Relaxed structures from a DFT study of NH3 adsorbed on Ru(0001) precovered with 6.9 Cl per nm²

They can include metastable forms and reference structures, such as a clean host or a free molecule. Learned potentials proposed many of the starting structures, and made any amorphous part.

A slab (Cl7H3NRu64), relaxed in rev-vdW-DF2 with the first 32 atoms held:
75
Lattice="10.8425 0 0 -5.4212 9.3898 0 0 0 22.5" pbc="T T F"
Ru 0 1.565 6
Ru 2.711 1.565 6
Ru 5.421 1.565 6
Ru 8.132 1.565 6
Ru -1.355 3.912 6
Ru 1.355 3.912 6
Ru 4.066 3.912 6
Ru 6.777 3.912 6
Ru -2.711 6.26 6
Ru 0 6.26 6
Ru 2.711 6.26 6
Ru 5.421 6.26 6
Ru -4.066 8.607 6
Ru -1.355 8.607 6
Ru 1.355 8.607 6
Ru 4.066 8.607 6
Ru 1.355 0.783 8.138
Ru 4.066 0.783 8.138
Ru 6.777 0.783 8.138
Ru 9.487 0.783 8.138
Ru 0 3.13 8.138
Ru 2.711 3.13 8.138
Ru 5.421 3.13 8.138
Ru 8.132 3.13 8.138
Ru -1.355 5.477 8.138
Ru 1.355 5.477 8.138
Ru 4.066 5.477 8.138
Ru 6.777 5.477 8.138
Ru -2.711 7.825 8.138
Ru 0 7.825 8.138
Ru 2.711 7.825 8.138
Ru 5.421 7.825 8.138
Ru -0.001 1.568 10.27
Ru 2.724 1.558 10.271
Ru 5.431 1.552 10.283
Ru 8.124 1.564 10.282
Ru -1.36 3.904 10.27
Ru 1.36 3.909 10.269
Ru 4.067 3.903 10.268
Ru 6.788 3.906 10.268
Ru -2.713 6.258 10.267
Ru 0.012 6.26 10.266
Ru 2.714 6.268 10.27
Ru 5.427 6.263 10.268
Ru -4.059 8.6 10.265
Ru -1.351 8.613 10.27
Ru 1.367 8.615 10.283
Ru 4.063 8.602 10.272
Ru 1.345 0.767 12.306
Ru 4.043 0.803 12.341
Ru 9.5 0.766 12.313
Ru 2.684 3.125 12.322
Ru 5.434 3.147 12.307
Ru 8.165 3.142 12.34
Ru 0.014 3.156 12.322
Ru -1.356 5.495 12.305
Ru 1.372 5.453 12.318
Ru 4.086 5.472 12.309
Ru 6.752 5.468 12.32
Ru -2.691 7.803 12.323
Ru -0.016 7.818 12.309
Ru 2.707 7.789 12.343
Ru 5.434 7.851 12.319
Ru 6.778 0.78 12.377
Cl 1.366 3.918 14.28
Cl 5.431 4.693 14.26
Cl -1.359 7.042 14.259
Cl -5.417 9.383 14.259
N 6.776 0.781 14.529
Cl 3.617 1.14 14.63
Cl 8.696 3.312 14.626
Cl 2.634 7.261 14.634
H 5.817 0.916 14.882
H 7.375 1.543 14.882
H 1.718 9.271 14.88

A slab (Cl7H3NRu64), relaxed in rev-vdW-DF2 with the first 32 atoms held:
75
Lattice="10.8425 0 0 -5.4212 9.3898 0 0 0 22.5" pbc="T T F"
Ru 0 1.565 6
Ru 2.711 1.565 6
Ru 5.421 1.565 6
Ru 8.132 1.565 6
Ru -1.355 3.912 6
Ru 1.355 3.912 6
Ru 4.066 3.912 6
Ru 6.777 3.912 6
Ru -2.711 6.26 6
Ru 0 6.26 6
Ru 2.711 6.26 6
Ru 5.421 6.26 6
Ru -4.066 8.607 6
Ru -1.355 8.607 6
Ru 1.355 8.607 6
Ru 4.066 8.607 6
Ru 1.355 0.783 8.138
Ru 4.066 0.783 8.138
Ru 6.777 0.783 8.138
Ru 9.487 0.783 8.138
Ru 0 3.13 8.138
Ru 2.711 3.13 8.138
Ru 5.421 3.13 8.138
Ru 8.132 3.13 8.138
Ru -1.355 5.477 8.138
Ru 1.355 5.477 8.138
Ru 4.066 5.477 8.138
Ru 6.777 5.477 8.138
Ru -2.711 7.825 8.138
Ru 0 7.825 8.138
Ru 2.711 7.825 8.138
Ru 5.421 7.825 8.138
Ru 0.002 1.576 10.275
Ru 2.705 1.559 10.266
Ru 5.422 1.563 10.267
Ru 8.137 1.564 10.274
Ru -1.348 3.906 10.282
Ru 1.346 3.906 10.271
Ru 4.075 3.915 10.268
Ru 6.782 3.912 10.275
Ru -2.701 6.246 10.283
Ru 0.002 6.26 10.272
Ru 2.71 6.253 10.273
Ru 5.432 6.259 10.266
Ru -4.068 8.612 10.264
Ru -1.346 8.608 10.27
Ru 1.357 8.608 10.275
Ru 4.076 8.607 10.26
Ru 1.367 0.76 12.316
Ru 4.077 0.802 12.316
Ru 6.77 0.789 12.344
Ru 9.479 0.752 12.312
Ru 5.42 3.113 12.311
Ru 2.704 3.152 12.303
Ru 8.122 3.169 12.335
Ru -1.313 5.496 12.337
Ru 1.365 5.465 12.322
Ru 4.086 5.486 12.325
Ru 6.753 5.481 12.338
Ru -0.005 7.795 12.33
Ru 5.42 7.81 12.308
Ru -2.724 7.86 12.31
Ru 2.719 7.851 12.309
Ru -0.001 3.104 12.369
Cl 5.24 1.699 14.304
Cl 2.643 4.591 14.314
Cl 5.574 6.444 14.317
Cl 2.948 9.254 14.309
Cl -0.601 6.67 14.396
Cl -3.225 9.248 14.392
N 0.013 2.927 14.537
Cl 7.871 3.741 14.617
H 0.446 2.052 14.849
H -0.959 2.977 14.884
H 0.54 3.704 14.951

A slab (Cl7H3NRu64), relaxed in rev-vdW-DF2 with the first 32 atoms held:
75
Lattice="10.8425 0 0 -5.4212 9.3898 0 0 0 22.5" pbc="T T F"
Ru 0 1.565 6
Ru 2.711 1.565 6
Ru 5.421 1.565 6
Ru 8.132 1.565 6
Ru -1.355 3.912 6
Ru 1.355 3.912 6
Ru 4.066 3.912 6
Ru 6.777 3.912 6
Ru -2.711 6.26 6
Ru 0 6.26 6
Ru 2.711 6.26 6
Ru 5.421 6.26 6
Ru -4.066 8.607 6
Ru -1.355 8.607 6
Ru 1.355 8.607 6
Ru 4.066 8.607 6
Ru 1.355 0.783 8.138
Ru 4.066 0.783 8.138
Ru 6.777 0.783 8.138
Ru 9.487 0.783 8.138
Ru 0 3.13 8.138
Ru 2.711 3.13 8.138
Ru 5.421 3.13 8.138
Ru 8.132 3.13 8.138
Ru -1.355 5.477 8.138
Ru 1.355 5.477 8.138
Ru 4.066 5.477 8.138
Ru 6.777 5.477 8.138
Ru -2.711 7.825 8.138
Ru 0 7.825 8.138
Ru 2.711 7.825 8.138
Ru 5.421 7.825 8.138
Ru -0.004 1.554 10.266
Ru 2.717 1.562 10.258
Ru 5.428 1.569 10.275
Ru 8.139 1.561 10.277
Ru -1.356 3.913 10.277
Ru 1.363 3.922 10.267
Ru 4.077 3.912 10.26
Ru 6.784 3.897 10.279
Ru -2.694 6.263 10.277
Ru 0.009 6.256 10.277
Ru 2.712 6.262 10.278
Ru 5.412 6.264 10.263
Ru -4.06 8.598 10.259
Ru -1.356 8.6 10.274
Ru 1.367 8.6 10.27
Ru 4.065 8.604 10.277
Ru 1.364 0.796 12.301
Ru 4.081 0.774 12.314
Ru 6.761 0.783 12.32
Ru 9.468 0.8 12.331
Ru 0.031 3.113 12.3
Ru 2.703 3.115 12.302
Ru 5.386 3.151 12.34
Ru 4.071 5.438 12.32
Ru -1.357 5.487 12.342
Ru 1.329 5.486 12.338
Ru 6.788 5.472 12.285
Ru -2.747 7.845 12.338
Ru -0.01 7.838 12.321
Ru 5.459 7.841 12.318
Ru 8.128 3.122 12.351
Ru 2.742 7.81 12.36
Cl 5.341 0.033 14.282
Cl 1.421 2.303 14.252
Cl 8.086 4.756 14.274
Cl 4.629 4.291 14.393
Cl -4.119 7.945 14.395
N 2.91 7.734 14.518
Cl 8.967 1.418 14.563
Cl 0.654 5.577 14.602
H 3.783 7.284 14.814
H 2.125 7.184 14.902
H 2.907 8.691 14.9

A slab (Cl7H3NRu64), relaxed in rev-vdW-DF2 with the first 32 atoms held:
75
Lattice="10.8425 0 0 -5.4212 9.3898 0 0 0 22.5" pbc="T T F"
Ru 0 1.565 6
Ru 2.711 1.565 6
Ru 5.421 1.565 6
Ru 8.132 1.565 6
Ru -1.355 3.912 6
Ru 1.355 3.912 6
Ru 4.066 3.912 6
Ru 6.777 3.912 6
Ru -2.711 6.26 6
Ru 0 6.26 6
Ru 2.711 6.26 6
Ru 5.421 6.26 6
Ru -4.066 8.607 6
Ru -1.355 8.607 6
Ru 1.355 8.607 6
Ru 4.066 8.607 6
Ru 1.355 0.783 8.138
Ru 4.066 0.783 8.138
Ru 6.777 0.783 8.138
Ru 9.487 0.783 8.138
Ru 0 3.13 8.138
Ru 2.711 3.13 8.138
Ru 5.421 3.13 8.138
Ru 8.132 3.13 8.138
Ru -1.355 5.477 8.138
Ru 1.355 5.477 8.138
Ru 4.066 5.477 8.138
Ru 6.777 5.477 8.138
Ru -2.711 7.825 8.138
Ru 0 7.825 8.138
Ru 2.711 7.825 8.138
Ru 5.421 7.825 8.138
Ru 0.017 1.572 10.274
Ru 2.707 1.564 10.274
Ru 5.434 1.563 10.273
Ru 8.125 1.574 10.282
Ru -1.351 3.901 10.284
Ru 1.36 3.92 10.274
Ru 4.07 3.917 10.274
Ru 6.783 3.914 10.276
Ru -2.717 6.256 10.265
Ru 0.017 6.256 10.267
Ru 2.717 6.254 10.281
Ru 5.423 6.257 10.276
Ru -4.066 8.611 10.254
Ru -1.351 8.606 10.262
Ru 1.364 8.61 10.262
Ru 4.067 8.588 10.264
Ru 1.358 0.737 12.335
Ru 6.778 0.739 12.342
Ru 4.07 0.799 12.31
Ru 9.496 0.793 12.281
Ru 0.014 3.114 12.336
Ru 2.714 3.111 12.326
Ru 5.418 3.111 12.321
Ru 1.352 5.448 12.34
Ru -1.349 5.51 12.299
Ru 6.781 5.457 12.321
Ru -2.697 7.822 12.303
Ru -0.011 7.822 12.304
Ru 2.684 7.847 12.324
Ru 5.457 7.848 12.315
Ru 8.121 3.139 12.377
Ru 4.077 5.511 12.361
Cl -1.253 2.247 14.282
Cl 4.022 2.245 14.287
Cl -1.373 7.096 14.256
Cl -4.635 8.864 14.394
Cl 1.957 8.904 14.394
Cl 7.084 4.507 14.488
N 4.124 5.68 14.523
Cl 1.122 4.862 14.619
H 4.269 6.65 14.824
H 4.895 5.117 14.906
H 3.219 5.355 14.902
